Computed values

[r2SCAN meta-GGA] CsCaRhF6 (Imma): formation enthalpy = -2.9 eV per atom